formula & system & functional & remark & result \\
\hline
a-SiO2 (4.1 OH/nm²) & SiHCl3 adsorbed, 1.45 nm² cell, gas at 10 Pa & transition-state theory on r²SCAN+rVV10 & not checked against measurements; one patch of a glass that a learned potential made; the slab has a lower form & log10(θ) at adsorption-desorption equilibrium for the intact molecule, 250 °C, reactions ignored -6.8 \\
clean molybdenum (110) surface & Mo(CO)6 adsorbed on a full inhibitor layer of CF3COOH (bound by CF3COOH → C2OF3* + O* + ½ H2; 3.9 per nm²), 1.54 nm² cell, gas at 10 Pa & transition-state theory on rev-vdW-DF2//r²SCAN+rVV10 & not checked against measurements; with estimated vibrations & log10(θ) at adsorption-desorption equilibrium for the intact molecule, 250 °C, reactions ignored -8.8 \\
bare W(110) & MoOF4 adsorbed on a full inhibitor layer of bis(dimethylamino)dimethylsilane (bound by SiMe2(NMe2)2 → SiC4H12N* + C2H6N*; 1.3 per nm²), less one molecule per cell,, 1.48 nm² cell, gas at 10 Pa & transition-state theory on r²SCAN+rVV10 & not checked against measurements; with estimated vibrations & log10(θ) at adsorption-desorption equilibrium for the intact molecule, 400 °C, reactions ignored 0.0 \\
bare Cu(111) & tetrakis(dimethylamido)hafnium adsorbed on a full inhibitor layer of pyrrole (bound by pyrrole → C4H4N* + ½ H2; 4.0 per nm²), less one molecule per cell,, 1.48 nm² cell, gas at 10 Pa & transition-state theory on optB88-vdW//r²SCAN+rVV10 & not checked against measurements; the inhibitors move aside, over an unknown barrier; with estimated vibrations & log10(θ) at adsorption-desorption equilibrium for the intact molecule, 250 °C, reactions ignored -6.2 \\
amorphous Si3N4 with surface densities of 4.3 NH2 and 4.3 NH per nm² & MoOF4 adsorbed on a full inhibitor layer of acetylacetone (enol) (bound by Hacac + NH2* → C5H7O2* + NH3; 3.4 per nm²), less one molecule per cell,, 1.16 nm² cell, gas at 10 Pa & transition-state theory on HSE06-D3(BJ)//r²SCAN+rVV10 & not checked against measurements; one patch of a glass that a learned potential made; the slab has a lower form; with estimated vibrations & log10(θ) at adsorption-desorption equilibrium for the intact molecule, 400 °C, reactions ignored -5.0 \\
a-Ta2O5 (4.7 OH/nm²) & pyridine adsorbed, 1.27 nm² cell, gas at 10 Pa & transition-state theory on HSE06-D3(BJ)//r²SCAN+rVV10 & not checked against measurements; one patch of a glass that a learned potential made; the slab has a lower form & log10(θ) at adsorption-desorption equilibrium for the intact molecule, 250 °C, reactions ignored 0.0 \\
clean ruthenium (0001) surface & HfCl4 adsorbed on a full inhibitor layer of 1,2,4-triazole (bound by triazole → C2H3N3*; 3.8 per nm²), less one molecule per cell,, 1.57 nm² cell, gas at 10 Pa & transition-state theory on optB88-vdW//r²SCAN+rVV10 & not checked against measurements; with estimated vibrations & log10(θ) at adsorption-desorption equilibrium for the intact molecule, 250 °C, reactions ignored 0.0 \\
a-Al2O3 (7.2 OH/nm²) & tricarbonyl(cycloheptatriene)molybdenum adsorbed on a full inhibitor layer of bis(dimethylamino)dimethylsilane (bound by SiMe2(NMe2)2 + H* → SiC4H12N* + C2H7N; 1.8 per nm²), less one molecule per cell,, 1.11 nm² cell, gas at 10 Pa & transition-state theory on rev-vdW-DF2//r²SCAN+rVV10 & not checked against measurements; one patch of a glass that a learned potential made; the slab has a lower form; with estimated vibrations & log10(θ) at adsorption-desorption equilibrium for the intact molecule, 250 °C, reactions ignored -7.1 \\